Computed values

According to PBEsol, Cs2CoS2F in P-3m1 (+0.75% uniaxial strain along [0001]) (remark: doubtful) has a static dielectric constant of 13.8.

At the r²SCAN level, GaAcCaO4 in I4mm, No. 107 shows a static dielectric constant of 31.6.